DFT results

[DFT (r2SCAN)] a-InGaZnO (In:Ga:Zn = 1:3:2), O atom (bonded to 2 Ga and 1 Zn; 3.11 Å from the defect) at interstitial H (charge -1; as H on metal; nearest metals In at 1.8 Å, Zn at 2.0 Å, In at 2.8 Å, Ga at 2.9 Å and Zn at 3.2 Å) (remark: such values missed their lab check; a learned potential made the glass; usually not the lowest form at this charge): C_Q (e²qQ/h) of ¹⁷O = 4.29 MHz, asymmetry parameter η of the electric field gradient tensor = 0.75
[transition-state theory on HSE06-D3(BJ)//r²SCAN+rVV10] wurtzite CoO(0001) with 5.7 bridging OH per nm² (a model of cobalt's native oxide), reaction [C2H3O2]* + HfCl4 → Cl* + [C2H3O2]HfCl3* at a full inhibitor layer of acetic acid (bound by AcOH + OH* → C2H3O2* + H2O; 5.7 per nm²), less one molecule per cell,, 1.40 nm² cell, gas at 10 Pa (remark: not checked against measurements; from a constrained structure, not a true saddle; other bonds change too; the constraint may raise the top; the product can fall back, so it assumes a further step that takes 1 s; with estimated vibrations): log10 of the net rate per site in s⁻¹ at 150 °C, for this reaction in the absence of competing ones = -7.1, log10 of the net rate per site in s⁻¹ at 250 °C, for this reaction in the absence of competing ones = -3.2, log10 of the net rate per site in s⁻¹ at 350 °C, for this reaction in the absence of competing ones = -1.3
[hybrid DFT (HSE06)] anatase (titanium(IV) oxide), aluminum on the titanium site complexed with nitrogen on the oxygen site (Al_Ti–N_O), ground-state structure at each charge state q (remark: the pair may not be bound; not checked against measurements): (+/2-) CTL above the VBM = 2.41 eV, pressure coefficient of ε(+1/-2) − EV = -20 meV/GPa, linear pressure coefficient of E_CBM − ε(+1/-2) = 19 meV/GPa
[DD-r²SCAN] alpha-quartz SiO2 (space group P3221), Ir on Si's site, net spin 2 μB at charge +1 and 3 μB at charge 0, in a metastable form at charge +1: (+/0) CTL above the VBM = 2.86 eV, (+/0) CTL below the CBM = 7.72 eV